Calculated properties

Task: estimate the RPBE//rev-vdW-DF2 result for SiF3I/NiSi(010) (Ni/Si-terminated, axis convention b < a < c) (remark: the same calculation in rev-vdW-DF2 missed its lab check).
Answer: adsorption energy ΔE_ads (exothermic negative) 0.23 eV and formation energy relative to HF(g), SiH4(g), HI(g) and H2(g) -3.75 eV

Q: What does scalar-relativistic r2SCAN give for an isolated neutral Cs–W atom pair (lowest potential curve found, separated-atom asymptote set to zero) (remark: not checked against measurements; lacks spin-orbit coupling, which matters here)?
A: The energy relative to the separated atoms at R = 1.2 Å is 139.5 eV, the energy relative to the separated atoms at R = 1.3 Å is 93.93 eV, the energy relative to the separated atoms at R = 1.4 Å is 62.79 eV, the energy relative to the separated atoms at R = 1.5 Å is 42.13 eV, the energy relative to the separated atoms at R = 1.6 Å is 28.37 eV and the energy relative to the separated atoms at R = 1.8 Å is 12.73 eV.

Task: estimate the r2SCAN ΔSCF on r2SCAN+rVV10 geometries result for a C atom (in a molecule with no bond to the surface; bonded to 3 H and Si; one of 2 alike) of intact adsorbed SiMe2(NMe2)2 on α-cristobalite SiO2(101) with 4.9 Q³ silanols/nm² (at a coverage of 0.61/nm²) (remark: not checked against measurements).
Answer: change in C 1s binding energy from that of C bonded to one Si and 3 H in bis(dimethylamino)dimethylsilane vapour 0.46 eV, initial-state term of the carbon 1s core-level shift (CLS), taking carbon bonded to 3 H and Si in an isolated (CH₃)₂Si[N(CH₃)₂]₂ molecule as zero 0.93 eV and final-state (FS) component of the C 1s core-electron binding energy shift from C coordinated by 3 H and one Si in gas-phase bis(dimethylamino)dimethylsilane (BDMADMS) -0.47 eV

Task: estimate the r2SCAN+rVV10 result for single Ni atom on freestanding monolayer 1H-MoS2 with a V_Mo defect (TS for passing through the sheet).
Answer: vertical distance from the sheet midplane 0.00 Å, Bader partial charge of nickel 0.59 e, Hirshfeld moment on Ni 0.00 Bohr magnetons, net spin moment 0 Bohr magnetons, d_min(Ni–S) 2.21 Å and d_min(Ni–Mo) 2.75 Å

Task: estimate the r2SCAN+rVV10//rev-vdW-DF2 result for the dissociation of adsorbed SiF2(CH3)2 into adsorbed SiF(CH3)2 and F on W(110) (remark: the same calculation in rev-vdW-DF2 missed its lab check; DFT didn't follow the whole path).
Answer: barrier height from the adsorbed reactant to the transition state 0.28 eV and apparent activation energy relative to the gas-phase reactant -0.31 eV

Task: estimate the harmonic transition-state theory on optB88-vdW//rev-vdW-DF2 result for cyclo[CH(SiCl2)CHCHCHCH]* ⟶ (Cp)* + SiCl2* on CoSi(100) with mixed Co/Si termination (remark: the same calculation in rev-vdW-DF2 missed its lab check on barriers).
Answer: log10 of the forward rate constant in s⁻¹ at 200 °C 6.8, log10 of the forward rate constant in s⁻¹ at 300 °C 8.0, log10 of the forward rate constant in s⁻¹ at 400 °C 8.8 and log10 of the backward rate constant in site⁻¹ s⁻¹ at 300 °C and unit coverages 10.4

Q: What does PBEsol on r2SCAN+rVV10 geometries give for TiO2:Ga,H (rutile, 2 Ga_Ti + 2 H_i in 8 f.u.) (lowest-energy configuration in the search, zero-stress geometry, symmetry P1, a ≤ b along the parent rutile axes) (remark: not checked against measurements)?
A: The mean O Born charge Z* parallel to a is -2.57 e, the avg. O Born effective charge (BEC, bb component) is -2.61 e, the average Born effective charge of O along the c axis is -3.08 e, the mean H Born charge Z* parallel to a is 0.86 e, the avg. H Born effective charge (BEC, bb component) is 0.58 e and the average Born effective charge of H along the c axis is 0.39 e.

Task: estimate the HSE06 result for a C_i center in baddeleyite-type HfO2 (total spin moment of 1 μB in the -3 charge state and 0 μB in the -4 charge state, with a metastable structure in the -4 charge state) (remark: one charge is never the lowest (negative U); the same atoms are lower as another defect; the host also self-traps holes; such values missed their lab check).
Answer: luminescence band width at 0 K for capture of a hole by the defect with charge -4 0.44 eV

Task: estimate the r2SCAN result for interstitial Mg in C (space group Fd-3m) (neutral).
Answer: d(Mg–C) for the 4th–5th nearest C atoms 1.83 Å, k_stretch(Mg–C) for the 4th–5th nearest C 21.1 eV/Å², d(Mg–C) for the 6th–7th nearest C atoms 1.92 Å, k_stretch(Mg–C) for the 6th–7th nearest C 14.4 eV/Å², d(Mg–C) for the 8th–9th nearest C atoms 1.96 Å and k_stretch(Mg–C) for the 8th–9th nearest C 12.4 eV/Å²

Q: What does RPBE-D3//r2SCAN+rVV10 give for SiMe3(OMe) adsorbed on Si(100)-(2×1), with one H on each dimer atom (molecular adsorbate, areal density 0.85 nm⁻²) (remark: not checked against measurements)?
A: The adsorbate binding energy Eb (more negative = stronger binding) is -0.35 eV.

Q: What does LAK + Boltzmann transport with a constant mean free path give for cubic Zn7Ru9Sb8 (space group No. 225) (r2SCAN lattice parameters and atomic positions) (remark: not checked against measurements)?
A: The orbital magnetoresistance with the field perpendicular to the current (three-axis average, field × mean free path = 100 T nm) is 1.7 %, the orbital magnetoresistance with the field perpendicular to the current (three-axis average, field × mean free path = 1000 T nm) is 68 %, the ordinary (orbital) longitudinal magnetoresistance averaged over three axes at a field–mean-free-path product of 100 T nm is 1.4 % and the ordinary (orbital) longitudinal magnetoresistance averaged over three axes at a field–mean-free-path product of 1000 T nm is 36 %.

Q: What does LAK on r2SCAN geometries give for an O atom (bonded to 1 In, 1 Ga and 2 Zn; 3.78 Å from the defect) at interstitial H (charge +1; as a hydroxyl; nearest metals Zn at 2.4 Å, Zn at 2.5 Å, Zn at 2.7 Å, In at 3.1 Å and Ga at 3.4 Å) in InGaZnO4 in a low-density amorphous state at 5.53 g/cm³ (remark: such values missed their lab check; a learned potential made the glass; includes a lasting rearrangement of the glass; the sign means little, as η is near 1)?
A: The ¹⁷O NMR quadrupolar coupling parameter C_Q is -2.83 MHz.

Q: What does PBEsol give for the band of the bend of GeH bonded to three Ge (2 modes per cell) at the reacting site before the step O-H* + Hf(NMe2)4 → O-Hf(NMe2)3* + HNMe2 on Ge(100)-2×1 saturated with one OH and one H per dimer (OH groups aligned on one side of the row) (1.3 nm² per periodic cell)?
A: The mean harmonic wavenumber weighted by IR intensity is 519 1/cm.

Task: estimate the ωB97M-V/SMD//B3LYP-D4 result for the aqueous cleavage of the Si-Si bond of Si(SiH3)2(OH)-SiH3 (a cluster model of silicon) by H3PO4 (3 further explicit waters, etchant at 1 mol/L, direct path with no adduct) (remark: this method missed its lab check; the change with temperature is unreliable).
Answer: activation free energy at 80 °C (largest rise from the reactants or any earlier minimum) 133.4 kJ mol⁻¹, per-bond log10 TST rate (rate in s⁻¹) for 1 M etchant at T = 80 °C -6.9, activation free energy at 160 °C (largest rise from the reactants or any earlier minimum) 151.3 kJ mol⁻¹ and per-bond log10 TST rate (rate in s⁻¹) for 1 M etchant at T = 160 °C -5.3

Task: estimate the rev-vdW-DF2 result for the reaction MoHCp2* → MoH(Cp)* + (Cp)* on Mo(110) (remark: the saddle has no imaginary mode on a rigid slab).
Answer: length of the breaking Mo-C bond in the transition state 3.03 Å, net Bader charge on the adsorbate in the activated complex -1.28 e and ZPE difference between transition state and initial state 0.01 eV

Task: estimate the rev-vdW-DF2 with spin-orbit coupling result for a 4-layer stack of MoSi2N4 in AbBcBbA BcCaCcB AbBcBbA BcCaCcB stacking (bottom-up stacking notation, uppercase anions) (remark: not checked against measurements).
Answer: absolute Γ-point VBM position (referenced to the vacuum above) -5.406 eV, projected weight of the highest-energy valence band state on layer 1 from the bottom 9 %, projected weight of the highest-energy valence band state on layer 2 from the bottom 10 %, projected weight of the highest-energy valence band state on layer 3 from the bottom 76 %, projected weight of the highest-energy valence band state on layer 4 from the bottom 5 % and conduction band minimum at K relative to the top vacuum level -3.837 eV

Q: What does r2SCAN give for substitutional N at the O site in amorphous In2O3 (O site originally coordinated by four In atoms at 2.10, 2.18, 2.21 and 2.22 Å) (remark: a learned potential made the glass; not checked against measurements, and a related check on crystals missed; one site in one model)?
A: The (+/-) level relative to the valence band maximum is 1.01 eV.

Task: estimate the r2SCAN+rVV10//rev-vdW-DF2 result for SiHOCH3(ads) → SiOCH3(ads) + H(ads) on HfSi(210) (Si termination, b < c < a setting) (remark: not checked against measurements).
Answer: energy change of the surface reaction, each species adsorbed on its own 0.36 eV

Task: estimate the TASK result for vacant N site near the boundary between Al2O3 and Al0.25Ga0.75N(0001) (1.5 Å from interface 1 toward the Al0.25Ga0.75N bulk, Ga-polar Al0.25Ga0.75N(0001) in contact with Al2O3, site with 1 Al, 3 Ga nearest neighbours) (remark: one site in one model; a metastable level in HSE06; the same calculation in HSE06 missed its lab check).
Answer: (0/-1) charge transition level above the VBM of Al0.25Ga0.75N 2.98 eV

Task: estimate the PBEsol result for HfO2 (polar orthorhombic Pca2₁) doped with Ca on 3.12% of the cation sublattice and charge-balanced by vacancies on 1.56% of O sites (Hf31CaO63 SQS (one configuration), (001) film strained biaxially by 0%, collective polarization reversal, anions crossing the cation planes, Pbcm-mediated) (remark: not checked against measurements).
Answer: ΔEsw (switching barrier) 169.5 meV per formula unit, energy of the polarization-reversed state with respect to the starting state, for a fixed dopant arrangement -0.1 meV per formula unit and spontaneous polarization Ps (half the switched charge along c) 66.3 μC/cm2

Q: What does r2SCAN+rVV10 give for the reaction MoCl5 → MoCl4* + Cl* (dissociative adsorption) on bare Cu(110) surface (in-plane supercell area 1.08 nm²) (remark: this method missed its lab check on barriers)?
A: The activation energy from the adsorbed state is 0.30 eV, the transition-state energy relative to the separated reactants is -4.92 eV and the reverse reaction barrier is 0.81 eV.

Q: What does scalar-relativistic CCSD(T) give for an isolated neutral He–Al atom pair (vs. Ecm, classical scattering on the repulsive part of V(r), lowest state found) (remark: not checked against measurements)?
A: The momentum transfer cross-section σmt at a collision energy of 100 eV is 1.11 Å², the momentum transfer cross-section σmt at a collision energy of 300 eV is 0.451 Å², the momentum transfer cross-section σmt at a collision energy of 1000 eV is 0.133 Å² and the momentum transfer cross-section σmt at a collision energy of 3000 eV is 0.0380 Å².

Task: estimate the scalar-relativistic r2SCAN result for an isolated pair of neutral Sc and Hg atoms (lowest electronic state found, classical scattering by the repulsive part of the potential, by centre-of-mass energy) (remark: not checked against measurements).
Answer: momentum transfer cross-section σmt at a collision energy of 100 eV 4.62 Å², momentum transfer cross-section σmt at a collision energy of 300 eV 2.86 Å², momentum transfer cross-section σmt at a collision energy of 1000 eV 1.58 Å² and momentum transfer cross-section σmt at a collision energy of 3000 eV 0.838 Å²

Task: estimate the ωB97M-V//ωB97X-D3(BJ) result for loss of F⁻ from gaseous AuF3⁻ to give AuF2 (remark: not checked against measurements).
Answer: energy change on dissociation at 0 K 2.89 eV